When Ge1 Mn3 in P6_3/mmc is calculated with SevenNet-0 (machine-learned potential), the atomic volume is 12.1 Å³/atom.

When Cu1 Ru1 Sn1 in P4/nmm is calculated with PBEsol, the elastic modulus C33 is 243.2 GPa, the elastic modulus C44 is 73.19 GPa and the isotropic Poisson ratio (VRH) is 0.368.

When F8 La1 Sr1 Y1 in C2 is calculated with r2SCAN, the atomic volume is 14.2 Å³/atom.

We ran PBEsol on Br1 F2 K3 in Immm and found that its computed band-gap energy is 4.63 eV.